Simulation summary

Compound; Symmetry; Case; Theory; Remark; Result
bare Si0.5Ge0.5(100), with buckled dimers (p(2×2)); -; "C atom (bonded to H and 2 C; C-C 1.38 to 1.43 Å) of intact adsorbed Ru(EtCp)2, coverage 0.82 per nm²"; PBEsol ΔSCF on r2SCAN+rVV10 geometries; "not checked against measurements; one random arrangement of the alloy; partly dissociated, with a bond stretched by over 18%; less sure, as electrons probably drifted into a level that the hole pulls down"; core-level C 1s binding-energy shift (relative to C bonded to H, 2 C and Ru in gaseous Ru(EtCp)2, 1.43, 1.43 and 2.18 Å from its heavy neighbours) -0.94 eV
initially bare cubic TaN(100), then modified (added O: 1.3 per nm²); -; recoil ejection of O from the surface, kick along the outward normal to the O atom, which has 1 O-Ta bond to the surface and is outermost, 0.77 nm² cell at 0 K, one trajectory after a recoil of 9.124 eV; r2SCAN molecular dynamics; -; "ΔE_pot(t = 5.49 fs) 3.14 eV; ΔE_pot(t = 12.89 fs) 6.13 eV; ΔE_pot(t = 23.46 fs) 7.48 eV; ΔE_pot(t = 35.08 fs) 8.09 eV; ΔE_pot(t = 51.68 fs) 8.44 eV"
reaction Ru(tmm)(CO)3* → Ru(tmm)(CO)2* + CO* on Al-terminated RuAl(100) precovered with 5.0 C2H5 per nm²; -; 1.61 nm² cell, tmm: trimethylenemethane; RPBE//rev-vdW-DF2; "DFT didn't follow the whole path; it binds differently on the clean surface"; difference in gas-referenced transition-state energy between the covered and clean surfaces (covered − clean) 4.21 eV
reaction Si3H8* → SiH3SiH2* + SiH3* on Ru/Si-terminated CsCl-type RuSi(110) precovered with 2.1 tmm per nm²; -; 0.97 nm² cell, tmm: trimethylenemethane; RPBE//rev-vdW-DF2; "a bond is so stretched that an adsorbate may be little more than its pieces; the barrier may be far too high, as the path may not begin at the reactant's lowest pose; the layer rearranges into a higher form than its reference, and a lower one may exist"; transition-state energy relative to the separately adsorbed products 2.33 eV
formation of RuH(CH₃)(PF₃)₄ from Ru(PF₃)₄ and CH₄ by gas-phase oxidative addition; -; -; PBE0-D3(BJ)//ωB97X-D3(BJ); the same calculation in ωB97M-V missed its lab check on activation energies; activation enthalpy at 298 K relative to the separated reactants on the singlet surface 14.9 kJ/mol
N-substituted o-HfO₂ (Pca2₁, polar) with N on 3.12% of anion sites and compensating vacancies on 1.56% of O sites; -; (001) film at 0% biaxial strain, Hf32O61N2 cell, uniform polarization reversal through the tetragonal structure; LDA; not checked against measurements; "energy barrier for polarization reversal 68.5 meV per formula unit; energy difference between the reversed and initial states at fixed dopant positions 14.7 meV per formula unit; half the switched polarization along c 52.6 μC cm⁻²"
amorphous In2O3; -; one He atom, at one cell's bottleneck, in a ring of 3 In and 3 O atoms, centred 1.82 Å from the nearest atom of the undisturbed glass, closest contact He to O 2.03 Å; r2SCAN on r2SCAN+rVV10 geometries; "not checked against measurements; a learned potential made the glass"; "activation energy of permeability (peak of the lowest-barrier path across the glass, gas-phase reference) 1.86 eV; migration barrier from the lowest-energy site to the highest saddle point on the most favorable path through the glass 1.72 eV"
Si₂Cl₆ on an otherwise clean Al(111) surface; -; coverage 0.91 per nm², intact; r2SCAN+rVV10; "partly dissociated, with a bond stretched by over 18%; at best metastable, as a reacted form is lower in r2SCAN+rVV10"; "shortest adsorbate–surface Si–Al distance 2.49 Å; shortest adsorbate–surface Cl–Al distance 2.32 Å; largest change in Si–Cl bond distance upon adsorption 0.512 Å; largest Δd(Si-Si) on adsorption 0.066 Å"
polar o-ZrO₂ with 6.25% of the cations replaced by Ga and 1.56% of the O sites left vacant as compensation; -; (111) film at 0% biaxial strain, one quasi-random Zr30Ga2O63 cell, uniform polarization reversal with oxygen crossing the cation planes, through Pbcm; LDA; not checked against measurements; "energy barrier for polarization reversal 125.9 meV per formula unit; energy difference between the reversed and initial states at fixed dopant positions 9.6 meV per formula unit; half the switched polarization along c 71.2 μC cm⁻²"
ZrSi₂ grown by three-step thermal ALD on Si-terminated ZrSi₂(021) (indexed with c < a < b) from ZrCl₄, SiH₄ and H₂ in that order; -; doses: 10 Pa for 2 s then 100 Pa for 10 s then 100 Pa for 10 s, with 5 s purges; a mean-field microkinetic model on rev-vdW-DF2 (worse than guessing on published processes); "this model missed its lab check; some by-products' volatility is assumed; rests on which adsorbates are assumed to crowd each other"; "ALD window start temperature (temperature scan 50 to 400 °C) 400 °C; top of the ALD temperature window over a 50 to 400 °C sweep 400 °C"
non-crystalline In–Ga–Zn oxide with [In]:[Ga]:[Zn] = 3:1:1; -; "In atom (bonded to 5 O; 3.84 Å from the defect) at an O vacancy (charge +2; the missing O was bonded to 1 In, 1 Ga and 1 Zn; nearest metals In at 2.1 Å, Ga at 2.1 Å, Zn at 2.4 Å, In at 3.2 Å and Ga at 3.3 Å)"; LAK on r2SCAN geometries; "such values missed their lab check, which had only other elements; a learned potential made the glass"; ¹¹⁵In C_Q -119 MHz
non-crystalline In–Ga–Zn oxide with [In]:[Ga]:[Zn] = 2:3:1; -; "O atom (bonded to 1 In and 3 Ga; 3.41 Å from the defect) at an O vacancy (charge +2; the missing O was bonded to 1 In and 2 Ga; nearest metals Ga at 1.9 Å, Ga at 2.3 Å, In at 2.5 Å, In at 3.0 Å and Ga at 3.2 Å)"; r²SCAN; "not checked against measurements; a learned potential made the glass; without the cell's charged background, about 0.2 eV higher per unit of positive charge; with the core hole its sign may differ"; "O 1s BE shift (initial state only) vs. mean O BE of the defect-free film 0.95 eV; ΔEB(O 1s, initial state) with respect to the same site in the defect-free cell 0.40 eV"
elementary step AlCl₃* → AlCl₂* + Cl* on AlCl-covered Ir(111) with 4.8 preadsorbed AlCl per nm²; -; 1.03 nm² cell; r2SCAN+rVV10//rev-vdW-DF2; "the same calculation in rev-vdW-DF2 missed its lab check on clean surfaces' barriers; an adsorbed state may be short-lived"; activation energy from the adsorbed reactant 0.37 eV
orthorhombic Si₂N₂O (disilicon dinitride oxide); Cmc2₁, no. 36; (110) facet, sinoite structure, axes c < b < a, 18.7 Å slab, relaxed in the 1×1 cell, cut between atomic planes 1.47 Å apart, with N outermost on both sides, for the O atom 0.54 Å below the outermost atom; r²SCAN; -; "vertical shift from the bulk lattice site (positive towards the vacuum) 0.03 Å; in-plane shift Δr∥ from the bulk lattice site 0.15 Å; Bader effective charge Q -1.64 e; shortest oxygen-silicon distance 1.596 Å"
beta-silicon nitride; -; Hf substituting for Si adjacent to Ge substituting for Si (HfSi–GeSi), net spin 1 μB at charge -1 and 0 μB at charge -2, in a metastable form at charge -1; HSE06; "it has rearranged away from the named sites; one charge is never the lowest (negative U); such values missed their lab check"; "E_rel (q = -1, from the q = -2 geometry) 1.44 eV; E_rel (q = -2, from the q = -1 geometry) 1.36 eV"
W(110)/monoclinic HfO₂(010)/W(110) with an excess of 5.6 O atoms nm⁻²; -; "C on O's site (1.5 Å outside the electrode's outer plane; nearest its centre are C at 0.0 Å, W at 2.0 Å and W at 2.1 Å) in a stack"; PBEsol on r2SCAN geometries; "atoms' shifts narrowly missed their lab check; one small model of the interface"; "mean defect-induced chemical shift of the oxygen 1s binding energy (initial state, 2 atoms, lower-valued of 2 environments at 2.9 Å from the defect centre) 0.06 eV; initial-state O 1s BE shift due to the defect for the atom with the higher of 2 distinct values 2.9 Å from its center 0.18 eV; mean defect-induced chemical shift of the oxygen 1s binding energy (initial state, 2 atoms, lower-valued of 2 environments at 3.0 Å from the defect centre) -0.17 eV; initial-state O 1s BE shift due to the defect for the atom with the higher of 2 distinct values 3.0 Å from its center -0.09 eV; initial-state W 4f BE with the defect minus that without it, for one atom 3.4 Å from the defect center 0.06 eV; initial-state W 4f BE with the defect minus that without it, for one atom 3.5 Å from the defect center 0.05 eV"
HfZrO4; Pc; F on O's site next to N on O's site, polar orthorhombic phase, Hf and Zr in alternate (001) planes, charge +1, spin 1/2, on the O site with 1 Hf and 2 Zr at a mean 2.11 Å and the O site with 2 Hf and 1 Zr at a mean 2.11 Å, about C1 symmetry, nucleus: Zr with 6 O at 2.03 to 2.30 Å and 1 N at 2.22 Å, 2.22 Å from the atom with the most spin; HSE06; this charge is never the stable one; "spin density integrated over the atom's Voronoi cell -0.007 electrons; s-orbital spin population in the atom's PAW sphere -0.003 electrons; integrated d spin density inside the atomic PAW sphere -0.007 electrons; Nf↑ − Nf↓ in the atom's PAW sphere 0.001 electrons"
gaseous CFBrI; -; name: bromofluoroiodomethyl radical; G0W0@ωB97X-D3(BJ)//ωB97X-D3(BJ); not checked against measurements; "ionization energy of occupied level 1, counted from the highest, degenerate levels grouped 8.8 eV; ionization energy of occupied level 2, counted from the highest, degenerate levels grouped 10.4 eV; ionization energy of occupied level 3, counted from the highest, degenerate levels grouped 10.8 eV; ionization energy of occupied level 4, counted from the highest, degenerate levels grouped 11.7 eV; ionization energy of occupied level 5, counted from the highest, degenerate levels grouped 11.9 eV; ionization energy of occupied level 6, counted from the highest, degenerate levels grouped 12.7 eV"
oxygen-vacancy–hydrogen complex near the interface of an amorphous HfO₂ film on amorphous Al₂O₃; -; 0.1 Å into the amorphous Al2O3 from interface 1; HSE06; "one site in one model; the passivant doesn't stay bonded at the defect; the defect moves or rebonds away from this site; this method missed its lab check"; isotropic 17O hyperfine parameter at the most spin-polarized atom in charge state +4 -69.6 MHz
non-crystalline In–Ga–Zn oxide with [In]:[Ga]:[Zn] = 10:1:1; -; O atom (bonded to 2 In and 1 Ga at 2.02 to 2.18 Å), defect-free, quenched sample 6; HSE06 on r2SCAN geometries; "such values missed their lab check; a learned potential made the glass"; C_Q (e²qQ/h) of ¹⁷O 4.90 MHz
α-quartz SiO₂(10-10) with 7.6 × 10¹⁴ vicinal silanols cm⁻²; -; "etch step (*O)2SiF2 + HF(g) + HF(g) → (*O)SiF3 + *OH + HF(g) (HF breaking the Si-O back bond, with a second HF as the proton's relay; once the site has reacted with 1 HF), 1.31 nm² cell"; RPBE//r2SCAN+rVV10; "r2SCAN+rVV10 missed its lab check on barriers; a higher saddle may lie on the way"; "forward barrier from the adsorbed state 2.70 eV; TS energy relative to isolated reactants 1.86 eV; backward activation energy Ea,b (adsorbed products as reference) 1.45 eV"
substitutionally Mo-doped MgZnO₂ (Pmc21, 6.25% of Mg sites, 1.3×10²¹ cm⁻³); -; ordered alloy, periodic array of neutral dopants, at the undoped r2SCAN lattice, site symmetry 1, no spin-orbit coupling; HSE06 on r2SCAN geometries; "not checked against measurements; another form is close in energy, and other methods may prefer it"; "theoretical Ē(lowest majority-spin Mo d gap level) − E_VBM 1.87 eV; theoretical bottom of the lowest majority-spin Mo d level in the gap (above the valence band edge) 1.78 eV; theoretical upper edge of the lowest majority-spin Mo d gap state, relative to the VBM 1.96 eV; filling of the lowest spin-majority Mo d state in the bandgap 100 %; share on Mo of the lowest majority-spin Mo d level in the gap 75 %"
orthorhombic magnesium zinc oxide (MgZnO₂); Pmc2₁, no. 26; Na substituting for Mg (NaMg), an ordered alloy, in the growth that favours it most, with chemical potentials relative to the elements of -1.72 eV for Na and -4.85 eV for Mg; r2SCAN with HSE06 band edges; "the host itself is unstable; the chemical potentials are unsure; not checked against measurements"; "formation energy at the VBM for charge state +1 2.16 eV; formation energy at the VBM for charge state -1 2.77 eV; formation energy (EF = Eg/2) 0.83 eV"
AlGaSe₃ quintuple layer of α-In₂Se₃ type (Se-Ga-Se-Al-Se from the top); -; the polar form is the one with its fourfold metal below, in the reversed form with its fourfold metal above, on the polar form's lattice; LDA; not checked against measurements; theoretical bandgap 1.15 eV
ferroelectric orthorhombic hafnia; -; Zr substituting for Hf adjacent to Ti substituting for Hf (ZrHf–TiHf), charge -2, spin 1, about C1 symmetry, nucleus: O with 1 Zr at 2.03 Å, 1 Hf at 2.04 Å and 1 Ti at 2.15 Å, 2.15 Å from the atom with the most spin; DD-PBE0 on HSE06 geometries; "the electron may be partly the host's own; the sign means little, as η is near 1"; quadrupolar coupling constant χ of oxygen-17 1.10 MHz
six-coordinated surface site of ScF₃(100); -; reaction Sc* + 3 F* + 2 HCOOH(g) → Sc vacancy + ScF(HCOO)2(g) + 2 HF(g) at a top Sc atom (originally bonded to 6 F), 1.62 nm² cell; HSE06-D3(BJ)//r2SCAN+rVV10; "r2SCAN+rVV10 missed its lab check on which materials etch; includes a rearrangement of the surface; the vacancy's form may be peculiar to r2SCAN+rVV10"; overall reaction energy per removed atom 4.61 eV
hexagonal lanthana; P-3m1, no. 164; Ni substituting for La (NiLa), net spin 3 μB at charge 0 and 2 μB at charge -1; DD-r2SCAN; "the host also self-traps holes; from an extrapolated curve; such barriers missed their lab check, and real ones can be far lower"; Eb,p (classical, CC diagram, q = -1 before capture) 0.08 eV
gaseous RhCp(CO)(PF3); -; name: carbonyl(cyclopentadienyl)(trifluorophosphine)rhodium; G0W0@ωB97X-D3(BJ)//ωB97X-D3(BJ); not checked against measurements; "ionization energy of occupied level 13, counted from the highest, degenerate levels grouped 15.7 eV; ionization energy of occupied level 14, counted from the highest, degenerate levels grouped 15.8 eV; ionization energy of occupied level 15, counted from the highest, degenerate levels grouped 15.9 eV; ionization energy of occupied level 16, counted from the highest, degenerate levels grouped 15.9 eV; ionization energy of occupied level 17, counted from the highest, degenerate levels grouped 17.1 eV; ionization energy of occupied level 18, counted from the highest, degenerate levels grouped 18.0 eV"
Si(100)-(2×1) slab with one NH₂ at the same end of every dimer in a row and one H at the opposite end; -; Si atom (bonded to 4 Cl, and to N of the surface) of intact adsorbed SiCl4, coverage 0.85 per nm²; r2SCAN+rVV10; -; "shortest Si–Cl bond 2.08 Å; longest Si–Cl bond 2.13 Å; interatomic distance of the Si-N bond (adsorbate to substrate) 1.99 Å; height along the surface normal, measured from the adsorbate-free slab's topmost heavy atom 1.4 Å"
4H-silicon carbide; -; Ti substituting for Si adjacent to N substituting for C (TiSi–NC), in its lowest form at each charge; r²SCAN; not checked against measurements; "relaxation volume ΔV_rel of the 0 charge state 3.9 Å3; slope of the defect formation energy versus biaxial strain in the (001) plane (tensile positive) for charge state 0 -172 meV/%; rate of change of the formation energy with uniaxial-stress tensile strain along [100], q = 0, lowest value over orientations -76 meV/%; strain derivative of the defect formation energy for uniaxial stress along [100] (tensile strain positive), charge state 0, maximum over defect orientations -54 meV/%"
Ge (germanium); Fd-3m, no. 227; ordered alloy with tin at a site fraction x = 1/16 on the germanium sublattice, neutral Ge15Sn cell of symmetry R3m, in tension along [111], other stresses relaxed; r²SCAN; -; "lateral strain ε_lat parallel to [1-10] at 15% axial extension -1.3 %; lateral strain ε_lat parallel to [1-10] at 17.5% axial extension -1.5 %; lateral strain ε_lat parallel to [1-10] at 20% axial extension -1.7 %"
exchange reaction BBr₃(g) + TiCl₄(g) → BBr₂Cl(g) + TiBrCl₃(g); -; -; PBE0-D3(BJ)//ωB97X-D3(BJ); not checked against measurements; enthalpy of the singlet transition state for step 2 of 2 relative to the separated reactants at 298 K 18.5 kJ/mol